According to r²SCAN, Ti4PbSiN2 (P-6m2) has a formation energy of -1.14 eV per atom.